Calculated properties

Formula & Space group & Theory & Real part of the relative permittivity at 633 nm & Imaginary part of the dielectric function at 633 nm \\
\hline
Tl3WO7 & Cmcm & r²SCAN & 6.2 & 1.6 \\
Hf4Ru3Pd & Pmmm & r²SCAN & 2.4 & 16 \\
La5Rh2Pt2 & Cmce & r²SCAN & -2.7 & 17 \\
Y8As4PSe3 & R-3m & r²SCAN & 6.5 & 3.0 \\